Computed values

LuAgSn in #189
functional: PBE
D_calc: 9.67 g/cm3
E_coh per atom: 3.78 eV per atom
total density of states (TDOS) at EF: 0.15 per eV per atom